Computed values

1. CdO, sheet, on the lattice of SnO: GGA-PBE mean nearest-neighbour (NN) spacing 2.261 Å, thickness d from the bottommost to the topmost atom 2.284 Å, mean Cd-site bond distance (CN = 4) 2.282 Å
2. InBNP in P-6m2, on the lattice of GaBNP: rev-vdW-DF2 mean nearest-neighbour (NN) spacing 2.075 Å, mean In-site bond distance (CN = 3) 2.075 Å